DFT results

DFT-PBEsol predicts that HfWO₄ in Pc has an enthalpy of formation of -2.65 eV/atom. SevenNet-0 (machine-learned potential) predicts that Nb₄O₅S₅ in P1̄ has an enthalpy of formation of -1.49 eV/atom. MACE-MPA-0 (machine-learned potential) predicts that InBi5 in P-62m has an enthalpy of formation of 0.09 eV/atom. DFT-PBEsol gives a two-dimensional crystal of Sn₂ZrSe₆ an enthalpy of formation of -0.61 eV/atom. DFT (r2SCAN) gives ScPb₂NbO₆ in Pmm2 an enthalpy of formation of -2.55 eV/atom. LAK gives orthorhombic Ni₃Sb (remark: doubtful: it includes the strain energy of another functional's geometry) an enthalpy of formation of -0.02 eV/atom. Experiment gives it a formation enthalpy of -75.3 kJ/mol (δ). DFT (LDA) predicts that ordered BeS₀.₈Se₀.₂ in I4̄m2 has an enthalpy of formation of -1.09 eV/atom. rev-vdW-DF2 gives PtCrSTe in R3m an enthalpy of formation of -0.13 eV/atom. DFT-PBEsol predicts that Zn₂AsI in P3m1 has an enthalpy of formation of -0.21 eV/atom. DFT (r2SCAN) gives CrCoSn₂ in P2/m (remark: doubtful: it includes the strain energy of another functional's geometry) an enthalpy of formation of 0.08 eV/atom. DFT (LDA) predicts that MoP in P-6m2 (remark: doubtful: it includes the strain energy of another functional's geometry) has an enthalpy of formation of -0.77 eV/atom. rSCAN predicts that Sr₂InVO₆ in P4/mmm (remark: doubtful: it includes the strain energy of another functional's geometry) has an enthalpy of formation of -2.63 eV/atom. DFT-PBEsol predicts that Hf₃ZrCAs₃ in Amm2 (remark: doubtful: it includes the strain energy of another functional's geometry) has an enthalpy of formation of -0.95 eV/atom. PET-OMAD-S (machine-learned potential) predicts that Mg2SSe in P3m1 has an enthalpy of formation of -1.31 eV/atom. AM05 gives ScTiO₃ in R3m (remark: doubtful: it includes the strain energy of another functional's geometry) an enthalpy of formation of -3.05 eV/atom. DFT (r2SCAN) predicts that Sc₄YN₅ in Immm has an enthalpy of formation of -2.11 eV/atom. WC predicts that half-Heusler NbFeSb has an enthalpy of formation of -0.32 eV/atom. PBE+D3(BJ) gives VPt₂Se₆ in C2/m an enthalpy of formation of -0.41 eV/atom. MACE-MPA-0 (machine-learned potential) predicts that HfTi3Se8 in I-42m has an enthalpy of formation of -0.83 eV/atom. DFT (LDA) predicts that A15 V₃Ge has an enthalpy of formation of -0.39 eV/atom. In experiments on it, the formation enthalpy is -141.2 kJ/mol (cubic, 298 K). DFT-PBE predicts that MgCdSiGeO₆ in R3 (remark: doubtful: it includes the strain energy of another functional's geometry) has an enthalpy of formation of -1.88 eV/atom. PBE+D3(BJ) predicts that GeSnPSb in R3m has an enthalpy of formation of 0.24 eV/atom. rVV10 gives Ta2GeSn in P3m1 an enthalpy of formation of 0.51 eV/atom. RPBE predicts that Mn₅O₈ in C2/m (remark: doubtful: it includes the strain energy of another functional's geometry) has an enthalpy of formation of -1.64 eV/atom.